1. three-pulse thermal ALD process for Mo3Si with MoO2Cl2 first, SiHCl3 second and H2 third on Si-terminated Mo3Si(110), doses: 10 Pa for 2 s then 100 Pa for 10 s then 100 Pa for 10 s, with 5 s purges: a mean-field microkinetic model on optB88-vdW//rev-vdW-DF2 (worse than guessing on published processes) (remark: this model missed its lab check; some by-products' volatility is assumed; saturation is unsure, as dense layers rebuild the surface; no growth of Mo3Si, with solid SiO2 favoured; that may be false, as this functional puts deposition too far uphill) net growth per cycle (GPC) of Mo at 100 °C 0.00 atoms/nm², net growth per cycle (GPC) of Si at 100 °C 0.00 atoms/nm²